DFT results

LC-ωPBE run on LiPbIrH6 in F-43m finished: softest optical mode frequency at q = 0 (negative if unstable) = 47.19 cm^-1